DFT results

[DFT-LDA] monoclinic NbTaO5 in #6 (remark: doubtful): computed bandgap = 2.04 eV
[GGA-PBEsol] trigonal ZnCdS2 in #156: ρ_calc = 4.588 g/cm^3, average distance from each atom to its closest neighbor = 2.372 Å, a-axis lattice constant = 3.935 Å, cell length c = 6.528 Å, average of the 4 shortest interatomic distances from the S site = 2.426 Å